First-principles data

| Crystal | System | Theory | Remark | Result |
|---|---|---|---|---|
| SrZrO3 (perovskite) | (001) film at -2% biaxial strain, space group P21/m | r2SCAN+rVV10 | not checked against measurements | fractional contribution of oxygen to the valence band edge 0.95; fraction of Zr character at the bottom of the conduction band 0.84; fraction of Sr character at the bottom of the conduction band 0.09; fraction of O character at the bottom of the conduction band 0.07 |
| anatase TiO2 with 1 Ta for Ti and 1 N for O in 16 formula units | lowest arrangement found, stress-free, space group Pm | r2SCAN+rVV10 | not checked against measurements | fractional contribution of oxygen to the valence band edge 0.56; fractional contribution of nitrogen to the valence band edge 0.34; fractional contribution of titanium to the valence band edge 0.07; fraction of Ti character at the bottom of the conduction band 0.96 |
| a (001) superlattice of rutile TiO2 and SnO2 | 1 and 3 cation planes in turn, stress-free, space group Cmmm | r2SCAN+rVV10 | not checked against measurements | fractional contribution of oxygen to the valence band edge 1; fraction of Ti character at the bottom of the conduction band 0.80; fraction of Sn character at the bottom of the conduction band 0.15; fraction of O character at the bottom of the conduction band 0.05 |
| CaHfO3 (perovskite) | (001) film at -2% biaxial strain, space group P21/m | r2SCAN+rVV10 | not checked against measurements | fractional contribution of oxygen to the valence band edge 0.94; fractional contribution of hafnium to the valence band edge 0.05; fraction of Hf character at the bottom of the conduction band 0.83; fraction of Ca character at the bottom of the conduction band 0.09; fraction of O character at the bottom of the conduction band 0.08 |